1. FePd8 (I4/mmm, No. 139): DFT (r2SCAN) ωp 5.66 eV, Fermi-surface rms average of vF 4.88 ×10⁵ m/s, bulk resistivity × electron mean free path 9.53 ×10⁻¹⁶ Ω m², smallest principal plasma frequency 5.66 eV, largest principal plasma frequency 5.68 eV, resistivity × MFP along the best axis 9.31 ×10⁻¹⁶ Ω m²
2. Fe2RuPt8 (C2/m, No. 12): DFT (r2SCAN) ωp 3.89 eV, Fermi-surface rms average of vF 3.28 ×10⁵ m/s, bulk resistivity × electron mean free path 13.1 ×10⁻¹⁶ Ω m², smallest principal plasma frequency 3.29 eV, largest principal plasma frequency 4.46 eV, resistivity × MFP along the best axis 9.62 ×10⁻¹⁶ Ω m²